Task: estimate the PET-OMat-S (machine-learned potential) result for FeCoSi$_4$ (space group R$\bar{3}$m).
Answer: volume 13 Å³/atom